compound	space group	system	theory	Cd displacement from the ideal lattice site [Å]
4H-silicon carbide	-	Cd_Si, hexagonal Si position in the 4H lattice, charge q = +1, 3 unpaired e⁻	r2SCAN	0.00
β-Ga2O3	C2/m	Cd on Ga's site, octahedral Ga site, charge -1	r2SCAN	0.11